Within DFT-PBEsol, the point defect Ca_Sn in pyrite-type stannic oxide (1 in 16) is found to have a substitution energy of 1.16 eV.
Within DFT-r2SCAN, W substituting for Ge in Ti4Co7Ge6 [Im-3m] (1 in 12) is found to have a substitution energy of 1.54 eV.
Na substituting for Ba in Ba3NiO4 [R-3c] (1 in 12) was studied in vdW-DF2 (remark: doubtful: it includes the strain energy of another functional's geometry), where its substitution energy equals 2.97 eV.
The point defect Ir_Rh in RhSrPF [P4/nmm] (1 in 8) was studied in MACE-MPA-0 (machine-learned potential), where its substitution energy equals 0.20 eV.
The point defect Y_Ba in rhombohedral double perovskite TaBiBa2O6 (1 in 6) was studied in DFT-r2SCAN, where its substitution energy equals 0.46 eV.
Within HSE06+D3(BJ), the point defect Hf_Sn in SnTiSe4 [P-3m1] (1 in 8) is found to have a substitution energy of -2.74 eV.
The point defect Y_Ta in theta-tantalum mononitride [P-6m2] (1 in 18) was studied in DFT-r2SCAN, where its substitution energy equals 1.81 eV.
The point defect W_Nb in Ru6Nb2B [Fm-3m] (1 in 8) was studied in PET-OMat-S (machine-learned potential), where its substitution energy equals 0.60 eV.
The point defect Zn_Al (site 9 of 9) in Al9CuAgPt [P4mm] (1 in 36) was studied in r2SCAN+rVV10, where its substitution energy equals 0.03 eV.
The point defect Mn_V (8-fold site) in V5CAs3 [P6_3/mcm] (1 in 20) was studied in r2SCAN+rVV10 (remark: doubtful: it includes the strain energy of another functional's geometry), where its substitution energy equals 0.43 eV.
The point defect Re_Cu in copper(II) molybdate-III (1 in 4) was studied in WC (remark: not the ground state; doubtful: it includes the strain energy of another functional's geometry), where its substitution energy equals -2.69 eV.
Within DFT-HSE06, the point defect Cl_Se in parkerite-type Bi2Rh3Se2 (1 in 8) is found to have a substitution energy of 0.35 eV.